Calculated properties

We ran r²SCAN+rVV10 on SnGeS2 (Pm) and found that its formation energy per atom is -0.4 eV per atom.

When In3GaS3Se3 (R3, #146) ((0001) biaxial strain, ε = -1%) is calculated with PBEsol, the volume is 22 A^3/atom.

When C2MgN2S2 (P21/c, #14) is calculated with r²SCAN+D3(BJ), the ρ_calc is 1.904 g cm⁻³, the avg. NN distance rNN is 1.428 Å, the lattice parameter a is 5.364 Å, the cell length b is 3.731 Å, the lattice constant c is 12.25 Å and the conventional-cell β is 92.28 °.

When the Mo-Rh-Zn compound MoRh3Zn2 (P4/mmm, #123) is calculated with PBEsol, the volume is 14 A^3/atom.